Crystal & System & Method & Remark & Quadrupole coupling C_Q of ⁶⁷Zn [MHz] \\
\hline
amorphous InGaZnO4 of low density (5.53 g/cm³) & Zn atom (bonded to 4 O; 2.48 Å from the defect) at interstitial H (charge -1; as a hydroxyl; nearest metals Zn at 2.5 Å, Zn at 2.5 Å, Zn at 2.7 Å, Zn at 3.2 Å and Zn at 3.6 Å) & HSE06 on r2SCAN geometries & such values missed their lab check; a learned potential made the glass; it may ionize in a larger cell; metals trap two of the electrons, and in HSE06 such forms are almost never as stable as charge +1; includes a lasting rearrangement of the glass & 10.5 \\